Calculated properties

At the PBEsol level, the (11-20) surface of Cr2WMoN4 (No. 187) (5.6 Å film) (remark: doubtful) shows a work function of 4.36 eV. At the HSE06 level, the (100) surface of Ti4MoC4 (No. 87) (10.1 Å film) shows a work function of 3.76 eV. At the HSE06 level, the (100) surface of LaPd5Ag2 (No. 139) (6.2 Å film) (remark: doubtful) shows a work function of 3.91 eV. At the HSE06 level, the (100) surface of LaAu2Zn2 (I4/mmm) (6.1 Å film) shows a work function of 3.54 eV. According to r2SCAN, the (010) surface of ZrNiGe (No. 62) (5.8 Å film) has a work function of 4.30 eV. According to PBEsol, a (100) slab of Au3InGaSb (about 8 Å thick (on the ordered crystal's own axes), with Cd for the outermost In) has a work function of 4.29 eV. According to HSE06, the (110) surface of Ti4WCo3 (P4/mmm) (8.5 Å film) has a work function of 4.36 eV. According to r2SCAN, the (101) surface of Co2Ni3 (No. 139) (9.7 Å film) has a work function of 4.44 eV. At the LDA level, the (11-20) surface of In4PAs3 (No. 166) (7.9 Å film) shows a work function of 4.94 eV. According to LDA, the (10-10) surface of CaSbF6 (R-3) (8.7 Å film) has a work function of 6.30 eV. According to PBEsol, the (110) surface of HfS (No. 109) (8.3 Å film) (remark: doubtful) has a work function of 2.95 eV. According to HSE06, the (11-20) surface of Y3PdAg2 (P-3m1) (5.0 Å film) has a work function of 3.07 eV. According to r2SCAN, the (001) surface of Sc5Rh6Ga (No. 71) (20.0 Å film) has a work function of 4.04 eV. According to PBEsol, the (010) surface of Ce2Ni2Sn (No. 71) (11.5 Å film) has a work function of 4.01 eV. According to HSE06, the (010) surface of FeAuSb4 (P21/c) (9.6 Å film) has a work function of 4.51 eV. At the HSE06 level, the (110) surface of HfTa3Si2 (Fmm2) (6.6 Å film) shows a work function of 3.89 eV.